C1 Ga3 N3 Si1 [No. 6] by an optimally tuned hybrid with spin-orbit coupling → calculated band gap 4.25 eV
Na6 O1 Te2 [No. 225] by DD-r2SCANH with spin-orbit coupling → calculated band gap 2.11 eV
BiTiNbO6 [P1] by G0W0 with spin-orbit coupling → calculated band gap 3.87 eV
AgAl3As2Te2 [P-4m2] by r2SCAN+rVV10 → calculated band gap 1.12 eV
Cd2 Nb2 O7 [No. 227] by hybrid DFT (HSE06) → calculated band gap 3.61 eV
Pb3 Se4 Tl1 [No. 221] by r2SCAN+rVV10 → calculated band gap 0.00 eV
Ba3 O6 Se1 [No. 12] by HSEsol → calculated band gap 4.77 eV
Al2 Ba1 Te4 [No. 125] by hybrid DFT (HSE06) → calculated band gap 2.26 eV